Calculated properties

According to GGA-PBEsol, AlBP2 (R3m) has a theoretical direct gap Eg,dir of 1.443 eV.
According to PET-OMAD-S (machine-learned potential), rocksalt zinc(II) oxide (Fm-3m) has an energy relative to wurtzite of 111.2 meV atom⁻¹.